First-principles data

Q: What does LAK on r2SCAN geometries give for an O atom (bonded to 2 In and 2 Zn; 3.82 Å from the defect) at interstitial H (charge -1; as H on metal; nearest metals Ga at 1.6 Å, Ga at 1.8 Å, Ga at 2.6 Å, Zn at 2.7 Å and Zn at 3.4 Å) in low-density a-InGaZnO4 (ρ = 5.24 g/cm³) (remark: such values missed their lab check; a learned potential made the glass; usually not the lowest form at this charge)?
A: The ¹⁷O quadrupolar coupling constant C_Q is 2.48 MHz.